First-principles data

r2SCAN predicts that tetragonal PaCu₂Ga₂ (P4/nmm, no. 129) has a formation energy from the elements of -0.31 eV/atom.

r2SCAN gives monoclinic CaLaCrVO₆ (Pc, no. 7) a formation energy from the elements of -3.09 eV/atom.

HSE06+D3 predicts that monoclinic TiTe₇S₁₆ (C2, no. 5) (non-spin-polarized) has a formation energy from the elements of -0.09 eV/atom.

r2SCAN+U gives bartelkeite (PbFeGe₃O₇(OH)₂·H₂O) a formation energy from the elements of -1.59 eV/atom.